Computed values

With r2SCAN, we obtain for TaVGe4 in C2/m a C44 of 162 GPa, a C55 of 131 GPa, a C66 of 157 GPa, a C15 of -14.7 GPa, a C25 of -16.3 GPa and a C35 of 40.0 GPa.
With r2SCAN, we obtain for BaNb10SiO19 in P63, no. 173 a first-neighbor distance r(Si–O) of 1.62 Å, a first-neighbor distance r(Nb–O) of 1.96 Å and a first-neighbor distance r(Ba–O) of 2.82 Å.